1. Cs3KAg2As2 (space group No. 6): r2SCAN average volume per atom 35 Å³/atom
2. Pd8AgZn2(010) (space group No. 71), t_film = 10.3 Å: HSEsol work function Φ 5.0 eV
3. Hf2MnRh (space group P4/mmm), neutral Rh-on-Mn antisite, 32-atom cell: r2SCAN+rVV10 average DOS within approximately ±0.4 eV of the Fermi level 0.417 states/eV per atom
4. zinc monoselenide (ZnSe), substitutional silver on the zinc site, substituted fraction x = 1/16: WC (remark: doubtful: it includes the strain energy of another functional's geometry) substitution energy E_sub 1.9 eV
5. Ruddlesden-Popper Ba2ZrO4 (space group No. 139), substitutional rubidium on the barium site, substituted fraction x = 1/10: BLYP (remark: doubtful: it includes the strain energy of another functional's geometry) substitution energy E_sub 4.0 eV
6. Hg8SeS3Te4 (space group No. 5): ωB97X (remark: doubtful: it includes the strain energy of another functional's geometry) excess enthalpy over a mechanical mixture of I-42d Hg2SeTe and I-42d Hg2STe 1.177 meV atom⁻¹
7. Co3Si (space group No. 59): WC net magnetization 0.7 μB/atom
8. Ba3MnSb2O9 (space group No. 164): r2SCAN cell parameter a 5.811 Å, cell length c 7.145 Å
9. Ga7PAs6 (space group R3m): HSE06 calculated largest Eg near the Fermi energy 1.524 eV, calculated occupied-unoccupied gap 1.524 eV
10. Ta5Au (space group No. 65): r2SCAN average volume per atom 18 Å³/atom
11. Pt3Au2Cu4 (space group C2/m), (100) surface, 8.0 Å film: EAM (force field) surface formation energy 2.1 J/m2
12. FeNiTe, substitutional manganese on the iron site in a sheet, substituted fraction x = 1/8: LDA average DOS within approximately ±0.4 eV of the Fermi level 0.801 states/eV per atom, DOS spin polarization near EF -22.01 %, largest atomic spin magnetic moment 3.429 μB
13. Nb2AgF12 (space group No. 2): r2SCAN-L average DOS within approximately ±0.4 eV of the Fermi level 0.199 states/eV per atom
14. IrRhCoAl3 (space group Pmm2), neutral Ir vacancy (next to 8 Al, 2 Co and 4 Ir), 48-atom cell: N12 (remark: doubtful) net spin magnetization integrated over the cell 0.002 μB
15. ScHfGa6 (space group No. 123), neutral scandium vacancy, 32-atom host supercell: PBEsol average DOS within approximately ±0.4 eV of the Fermi level 0.353 states/eV per atom
16. Sr2Au4InGa3 (space group No. 115), neutral strontium vacancy, 30-atom supercell, referenced to the pure elements: PBEsol E_form 3.4 eV
17. Y2Ni2O7 (space group No. 227), neutral oxygen self-interstitial, 44-atom supercell, referenced to the pure elements: HSE06 (remark: doubtful: it includes the strain energy of another functional's geometry) E_form 2.0 eV
18. AgBiW2O8 (space group C2/m), neutral W interstitial, 24-atom cell: HSE06 calculated largest Eg near the Fermi energy 0.931 eV, calculated occupied-unoccupied gap 0.162 eV
19. Y2RuNi3Si4 (space group No. 115), substitutional silver on the nickel site (4-fold site), substituted fraction x = 1/12: PBEsol average DOS within approximately ±0.4 eV of the Fermi level 0.403 states/eV per atom
20. CsYIn2Br6 (space group R3), S substituting for Br (site 1 of 2), 1 in 18: HSE06 (remark: doubtful: it includes the strain energy of another functional's geometry) substitution energy E_sub 1.7 eV
21. Hf2Sn2S3Se5 (space group No. 156), substitutional bismuth on the selenium site (site 3 of 5), substituted fraction x = 1/15: rVV10 substitution energy E_sub 2.7 eV
22. CuI2Br (space group P21/m), (010) surface, 11.9 Å film: PBEsol+D3 (remark: doubtful: it includes the strain energy of another functional's geometry) surface formation energy 0.4 J/m2
23. Ca2Cu2Ga(010) (space group No. 15), t_film = 11.1 Å: r2SCAN+D4 (remark: doubtful: it includes the strain energy of another functional's geometry) surface formation energy 1.0 J/m2
24. MgPt7Sb2P2 (space group No. 12), substitutional bismuth on the antimony site, substituted fraction x = 1/8: r2SCAN cell parameter a 5.498 Å, b-axis lattice constant 5.497 Å, cell length c 14.80 Å, average distance from the impurity site to the 5 nearest atoms 2.837 Å, change in cell volume per atom 0.393 %
25. AlGaNb2O8 (space group No. 2): HSE06 calculated band-gap energy 4.7 eV
26. TiCr2 (space group No. 227), substitutional zirconium on the chromium site, substituted fraction x = 1/16: r2SCAN average DOS within approximately ±0.4 eV of the Fermi level 0.727 states/eV per atom
27. ScBi2S4Cl (space group No. 12): PET-OMat-S (machine-learned potential) (remark: without LO-TO splitting) ω_max(Γ) 298 cm-1
28. BaRhPdBi2 (space group No. 2), substitutional antimony on the bismuth site (5-fold site), substituted fraction x = 1/12: LDA average DOS within approximately ±0.4 eV of the Fermi level 0.614 states/eV per atom
29. TiBi2 (space group Fddd), (010) surface, 10.1 Å film: PBEsol average DOS within approximately ±0.2 eV of the Fermi level 0.844 states/eV per atom
30. MgYTl, slab model of the (10-10) surface, roughly 13 angstroms thick: LDA average DOS within approximately ±0.2 eV of the Fermi level 0.631 states/eV per atom
31. CdZn4O5(100) (space group No. 82), t_film = 3.7 Å: WC (remark: doubtful: it includes the strain energy of another functional's geometry) surface formation energy 1.9 J/m2
32. Ga3Bi (space group P63/mmc): PET-OMAD-S (machine-learned potential) ΔEf 0.1 eV atom⁻¹